pyrochlore lead pyrotantalate [Fd-3m, cubic] by r2SCAN → formation enthalpy -2.49 eV/atom
Fr2KYBr6 [Fm-3m, cubic] by SG4 (remark: doubtful: it includes the strain energy of another functional's geometry) → formation enthalpy -1.87 eV/atom